Calculated properties

| Crystal | Symmetry | Theory | Mean distance from the Mo site to its 10 nearest neighbours [Å] |
|---|---|---|---|
| TaMoGe2Si2 | Cm | GGA-PBEsol | 2.676 |
| TiMoSi4 | P2_1/m | r²SCAN | 2.666 |